Simulation summary

According to SevenNet-l3i5 (machine-learned potential), Cd replacing Sb (Cd_Sb) in Rh₄SbZn₃ (space group I4/mmm, tetragonal) (on 1 of 4 sublattice sites) has a substitutional energy of 0.52 eV.
According to DFT-r2SCAN, Rb replacing Na (Rb_Na) in double perovskite LaMgNaO₆W (space group C2/m, monoclinic) (on 1 of 4 sublattice sites) has a substitutional energy of 0.26 eV.
According to PET-OMAD-S (machine-learned potential), Si replacing Rh (Si_Rh) in B2 InRh (on 1 of 16 sublattice sites) has a substitutional energy of 2.34 eV.
According to r2SCAN+D3(BJ), Cd replacing Sc (Cd_Sc) (site 2 of 2) in GaInN₃Sc (space group P3m1, trigonal) (on 1 of 6 sublattice sites) (remark: doubtful: it includes the strain energy of another functional's geometry) has a substitutional energy of 6.14 eV.
According to SCAN+rVV10, As replacing S (As_S) (site 5 of 6) in S₃TeZn₄ (space group Cm, monoclinic) (on 1 of 12 sublattice sites) (remark: doubtful: it includes the strain energy of another functional's geometry) has a substitutional energy of 2.12 eV.
At the r2SCAN+D4 level, P replacing N (P_N) (2-fold site) in F₅KN₂O₂S (space group P2₁/m, monoclinic) (on 1 of 8 sublattice sites) shows a substitutional energy of 0.10 eV.
At the PBEsol+D3 level, Zn replacing Si (Zn_Si) in rutile-type O₂Si (on 1 of 8 sublattice sites) (remark: doubtful: it includes the strain energy of another functional's geometry) shows a substitutional energy of 7.80 eV.
According to DFT-PBEsol, In substituting for Ag (4-fold site) in Ba2Ag3GaSn4 (space group P-4m2) (1 in 12) has a substitutional energy of -0.18 eV.
At the DFT-HSE06 level, Hf substituting for Y in Y6MoO12 (space group R-3) (1 in 12) (remark: doubtful: two programs disagree under PBEsol) shows a substitutional energy of -0.37 eV.
At the DFT-PBEsol level, As replacing Cu (As_Cu) in chalcopyrite BCuS₂ (on 1 of 10 sublattice sites) shows a substitutional energy of 3.75 eV.
At the r2SCAN+rVV10 level, Sn replacing Si (Sn_Si) (4-fold site) in Pt₂ScSi₂ (space group P4/nmm, tetragonal) (on 1 of 16 sublattice sites) shows a substitutional energy of 1.13 eV.
According to DFT-r2SCAN, Sb replacing Se (Sb_Se) (site 1 of 2) in Cd₂HgSeTe₂ (space group P3m1, trigonal) (on 1 of 6 sublattice sites) has a substitutional energy of 2.09 eV.